{"compound": "C6H2B2F2Se4", "space_group": "P-1", "method": "HSE06+D3(BJ)", "remark": "doubtful", "hole eff. mass (directional harmonic avg.) [m_e]": 1.983}
{"compound": "GdLa2O4Cl", "space_group": "P4/mmm", "method": "HSE12s", "hole eff. mass (directional harmonic avg.) [m_e]": 1.489, "largest atomic spin magnetic moment [μ_B]": 6.936}
{"compound": "wurtzite GaAs", "space_group": "P63mc", "system": "+3% biaxial strain in the (11-20) plane, other dimensions held", "method": "TASK", "hole eff. mass (directional harmonic avg.) [m_e]": 0.135, "measured": "unstrained GaAs (F-43m): hole mass 0.48 m_e"}
{"compound": "Na2InGaSe4", "space_group": "I-4", "method": "DFT (r2SCAN)", "hole eff. mass (directional harmonic avg.) [m_e]": 0.555, "Voigt–Reuss–Hill shear modulus [GPa]": 8.84, "isotropic Young's modulus in the Voigt–Reuss–Hill (VRH) scheme [GPa]": 24.06, "elastic stiffness constant C11 [GPa]": 57.79, "elastic stiffness constant C12 [GPa]": 24.71}
{"compound": "Zr2PdS6", "space_group": "P-1", "method": "MS-B86bl", "remark": "doubtful", "hole eff. mass (directional harmonic avg.) [m_e]": 1.757}
{"compound": "CdSiCl6", "space_group": "R-3", "method": "DFT-PBEsol", "remark": "doubtful", "hole eff. mass (directional harmonic avg.) [m_e]": 1.695}
{"compound": "ordered PbS0.25Se0.75", "space_group": "C2/m", "method": "DFT (r2SCAN)", "remark": "doubtful", "hole eff. mass (directional harmonic avg.) [m_e]": 0.141}
{"compound": "Zn2SiO4-V", "space_group": "Imma", "system": "biaxially strained by -3.6% in the (100) plane, cell otherwise fixed", "method": "DFT (r2SCAN)", "remark": "doubtful", "hole eff. mass (directional harmonic avg.) [m_e]": 1.208}
{"compound": "H4Hg2N2BrCl", "space_group": "Pmm2", "system": "+2.4% biaxial strain in the (001) plane", "method": "LAK", "hole eff. mass (directional harmonic avg.) [m_e]": 0.931}
{"compound": "K2AuCuSe2", "space_group": "C2/m", "system": "biaxially strained by +1.5% in the (010) plane, cell otherwise fixed", "method": "DFT-PBEsol", "remark": "doubtful", "hole eff. mass (directional harmonic avg.) [m_e]": 0.384}
{"compound": "InP", "system": "+4.5% [001]/[110] shear strain", "method": "TASK", "hole eff. mass (directional harmonic avg.) [m_e]": 0.234, "measured": "unstrained InP (F-43m): hole mass 0.6 m_e (300 K)"}
{"compound": "C18H8N4O2", "space_group": "C2/m", "method": "optB86b-vdW", "hole eff. mass (directional harmonic avg.) [m_e]": 1.946}
{"compound": "SrSe", "space_group": "Pm-3m", "system": "lattice fixed to that of BaSe", "method": "DFT (r2SCAN)", "hole eff. mass (directional harmonic avg.) [m_e]": 0.428}
{"compound": "CsBiSSe", "space_group": "R3m", "system": "+1.6% equibiaxial strain in (0001)", "method": "DFT (LDA)", "hole eff. mass (directional harmonic avg.) [m_e]": 0.689, "ΔE vs. the undeformed cell [meV atom⁻¹]": 3.013, "⟨σ∥⟩ (tension positive) [GPa]": 1.003}
{"compound": "α-TeO2", "space_group": "P41212", "system": "+3% equibiaxial strain in (001)", "method": "DFT-PBEsol", "remark": "doubtful: two programs disagree under PBEsol", "hole eff. mass (directional harmonic avg.) [m_e]": 2.774}
{"compound": "CsGeTaS5", "space_group": "P-1", "system": "+1.2% equibiaxial strain in (001)", "method": "DFT-PBEsol", "remark": "doubtful", "hole eff. mass (directional harmonic avg.) [m_e]": 0.936}
{"compound": "MgCd2HgS4", "space_group": "I-42m", "system": "+1.6% uniaxial deformation along [100], cell otherwise fixed", "method": "DFT (LDA)", "hole eff. mass (directional harmonic avg.) [m_e]": 0.322, "ΔE vs. the undeformed cell [meV atom⁻¹]": 1.516, "uniaxial normal stress (compression negative) [GPa]": 1.266}
{"compound": "CdGa4Sb4Se", "space_group": "Cm", "method": "DFT (r2SCAN)", "hole eff. mass (directional harmonic avg.) [m_e]": 0.066}
{"compound": "C10H10O4S2", "space_group": "P-1", "method": "SCAN", "hole eff. mass (directional harmonic avg.) [m_e]": 1.684}
{"compound": "KAlSe2", "space_group": "I4/mcm", "system": "biaxially strained by +2.4% in the (001) plane, cell otherwise fixed", "method": "PBEsol+D3(BJ)", "remark": "doubtful", "hole eff. mass (directional harmonic avg.) [m_e]": 0.760}
{"compound": "Bi3NbO7", "space_group": "C2221", "method": "DFT (LDA)", "remark": "doubtful", "hole eff. mass (directional harmonic avg.) [m_e]": 1.168}
{"compound": "tetragonal SrHfO3", "space_group": "I4/mcm", "method": "SCAN+rVV10", "hole eff. mass (directional harmonic avg.) [m_e]": 2.148}
{"compound": "orthorhombic MgSiN2", "system": "+1.6% uniaxial deformation along [001], cell otherwise fixed", "method": "mBJ", "hole eff. mass (directional harmonic avg.) [m_e]": 1.701}
{"compound": "C2H10N2OSe3W", "space_group": "P21/c", "system": "on the lattice of C2H10N2OS3W", "method": "r2SCAN+D3(BJ)", "hole eff. mass (directional harmonic avg.) [m_e]": 2.565}
{"compound": "B2 BaS", "system": "at p = 3 GPa", "method": "DFT (LDA)", "remark": "doubtful", "hole eff. mass (directional harmonic avg.) [m_e]": 0.423}
{"compound": "WO3", "space_group": "Pm-3m", "system": "at p = 5 GPa", "method": "DFT (LDA)", "remark": "doubtful", "hole eff. mass (directional harmonic avg.) [m_e]": 1.655}
{"compound": "Ga5AlSb4As2", "space_group": "Cm", "method": "DFT (r2SCAN)", "hole eff. mass (directional harmonic avg.) [m_e]": 0.079}
{"compound": "La2TaNbO8", "space_group": "C2", "system": "biaxially strained by +1.6% in the (100) plane, cell otherwise fixed", "method": "hybrid DFT (HSE06)", "remark": "doubtful", "hole eff. mass (directional harmonic avg.) [m_e]": 1.669}
{"compound": "Fr2HfH6", "space_group": "P-3m1", "method": "SG4", "hole eff. mass (directional harmonic avg.) [m_e]": 0.656}
{"compound": "Cd3GeS3Te", "space_group": "Amm2", "system": "-1.5% equibiaxial strain in (001)", "method": "DFT-PBEsol", "hole eff. mass (directional harmonic avg.) [m_e]": 0.545, "ΔE vs. the undeformed cell [meV atom⁻¹]": 1.863, "⟨σ∥⟩ (tension positive) [GPa]": -0.775}
{"compound": "In2Al4As3P3", "space_group": "P3m1", "method": "DFT (r2SCAN)", "hole eff. mass (directional harmonic avg.) [m_e]": 0.296}
{"compound": "Ac2O3", "space_group": "P-3m1", "system": "-3% equibiaxial strain in (0001)", "method": "DFT-PBEsol", "hole eff. mass (directional harmonic avg.) [m_e]": 1.088, "ΔE vs. the undeformed cell [meV atom⁻¹]": 23.59, "⟨σ∥⟩ (tension positive) [GPa]": -7.177}